- bare Rh(111), surface Rh atom (bonded to 9 Rh, and to Si of the adsorbate; 0.1 Å above the adsorbate-free surface's top heavy atom) beside reacted SiMeCl3 (split into CH3Cl2Si (on Rh) and Cl (on Rh)), coverage 1.01 per nm²: PBEsol ΔSCF on r2SCAN+rVV10 geometries (remark: its lab check passed, but had no case like this; other products may be lower) binding energy of the Rh 3d5/2 photoemission line (zero at the Fermi level, calibrated using one measured line) 307.11 eV, rhodium 3d5/2 core-electron binding energy shift (ΔCEBE) from the same level in the substrate -0.11 eV